Simulation summary

Compound  Space group  Functional  Result
Cs7Au5O2  Immm, #71  r2SCAN meta-GGA  root-mean-square displacement of Cs along one axis at 298 K 0.187 angstrom; root-mean-square displacement of Au along one axis at 298 K 0.213 angstrom; root-mean-square displacement of O along one axis at 298 K 0.148 angstrom
LiMnSb  P4/nmm  r2SCAN meta-GGA  root-mean-square displacement of Li along one axis at 298 K 0.146 angstrom; root-mean-square displacement of Mn along one axis at 298 K 0.112 angstrom; root-mean-square displacement of Sb along one axis at 298 K 0.104 angstrom
MgFe(SeO4)2  I-4m2, #119  r2SCAN+U  root-mean-square displacement of Mg along one axis at 298 K 0.111 angstrom; root-mean-square displacement of Fe along one axis at 298 K 0.095 angstrom; root-mean-square displacement of Se along one axis at 298 K 0.085 angstrom; root-mean-square displacement of O along one axis at 298 K 0.120 angstrom
orthorhombic neodymium cobalt oxide  -  r2SCAN+U  root-mean-square displacement of Nd along one axis at 298 K 0.064 angstrom; root-mean-square displacement of Co along one axis at 298 K 0.050 angstrom; root-mean-square displacement of O along one axis at 298 K 0.073 angstrom
magnesium gallium selenide  R-3m, #166  r2SCAN+rVV10  root-mean-square displacement of Mg along one axis at 298 K 0.135 angstrom; root-mean-square displacement of Ga along one axis at 298 K 0.114 angstrom; root-mean-square displacement of Se along one axis at 298 K 0.116 angstrom
Ag3SnP7  P21/m, #11  r2SCAN meta-GGA  root-mean-square displacement of Ag along one axis at 298 K 0.109 angstrom; root-mean-square displacement of Sn along one axis at 298 K 0.088 angstrom; root-mean-square displacement of P along one axis at 298 K 0.085 angstrom
HfPdGa  P-62c, #190  r2SCAN meta-GGA  root-mean-square displacement of Hf along one axis at 298 K 0.073 angstrom; root-mean-square displacement of Pd along one axis at 298 K 0.081 angstrom; root-mean-square displacement of Ga along one axis at 298 K 0.089 angstrom
cesium hexafluorotitanate(IV)  P-3m1, #164  r2SCAN meta-GGA  root-mean-square displacement of Cs along one axis at 298 K 0.142 angstrom; root-mean-square displacement of Ti along one axis at 298 K 0.119 angstrom; root-mean-square displacement of F along one axis at 298 K 0.159 angstrom
molybdenum(III) bromide  P63/mcm, #193  r2SCAN+U+rVV10  root-mean-square displacement of Mo along one axis at 298 K 0.139 angstrom; root-mean-square displacement of Br along one axis at 298 K 0.160 angstrom
Na4NpO5  I4/m, #87  r2SCAN meta-GGA  root-mean-square displacement of Na along one axis at 298 K 0.110 angstrom; root-mean-square displacement of Np along one axis at 298 K 0.066 angstrom; root-mean-square displacement of O along one axis at 298 K 0.088 angstrom
Y3Si6N11  P4bm, #100  r2SCAN meta-GGA  root-mean-square displacement of Y along one axis at 298 K 0.069 angstrom; root-mean-square displacement of Si along one axis at 298 K 0.054 angstrom; root-mean-square displacement of N along one axis at 298 K 0.072 angstrom
SrAsF5  Pbcm  r2SCAN meta-GGA  root-mean-square displacement of Sr along one axis at 298 K 0.100 angstrom; root-mean-square displacement of As along one axis at 298 K 0.110 angstrom; root-mean-square displacement of F along one axis at 298 K 0.153 angstrom
Ca2RhHfO6  P21/c, #14  r2SCAN meta-GGA  root-mean-square displacement of Ca along one axis at 298 K 0.083 angstrom; root-mean-square displacement of Rh along one axis at 298 K 0.049 angstrom; root-mean-square displacement of Hf along one axis at 298 K 0.056 angstrom; root-mean-square displacement of O along one axis at 298 K 0.080 angstrom
YInS3  P21/m, #11  r2SCAN+rVV10  root-mean-square displacement of Y along one axis at 298 K 0.107 angstrom; root-mean-square displacement of In along one axis at 298 K 0.128 angstrom; root-mean-square displacement of S along one axis at 298 K 0.123 angstrom
CaAgBi  P63mc  r2SCAN+rVV10  root-mean-square displacement of Ca along one axis at 298 K 0.113 angstrom; root-mean-square displacement of Ag along one axis at 298 K 0.129 angstrom; root-mean-square displacement of Bi along one axis at 298 K 0.097 angstrom
SrSi(BO3)2  R-3  r2SCAN meta-GGA  root-mean-square displacement of Sr along one axis at 298 K 0.082 angstrom; root-mean-square displacement of Si along one axis at 298 K 0.061 angstrom; root-mean-square displacement of B along one axis at 298 K 0.067 angstrom; root-mean-square displacement of O along one axis at 298 K 0.076 angstrom